Computed values

When densified a-SiO2 with one extra Ir atom (charge state +3, averaged over the lowest-energy site in each cell) is calculated with r²SCAN (remark: this method missed its lab check; the glass is a bond-switching model), the nearest-neighbour distance from Ir is 2.02 Å.
We ran GGA-PBEsol on iridium replacing tantalum at the 71-degree mixed (1/2)⟨111⟩ dislocation in cubic Ta (#229) (b = 1/2⟨111⟩, line direction ⟨111⟩, slip plane (110), defect spacing of 8.5 Å along the line) and found that its d_NN(Ir) at the dislocation core is 2.54 Å, its Löwdin atomic charge of Ir at the dislocation core is 0.34 e, its distance from the dislocation core center to the most stable site is 1.4 Å and its percentage excess in Voronoi volume at its preferred site in the pristine core is -4.4 %.
We ran r²SCAN on interstitial Ir in amorphous Ga2O3 (charge state +1, averaged over the lowest-energy site in each cell) (remark: this method missed its lab check; a learned potential made the glass) and found that its nearest-neighbour distance from Ir is 1.98 Å.
We ran r²SCAN on interstitial Ir in amorphous Si4O5N2 (charge state +2, averaged over the lowest-energy site in each cell) (remark: this method missed its lab check; a learned potential made the glass) and found that its nearest-neighbour distance from Ir is 1.95 Å.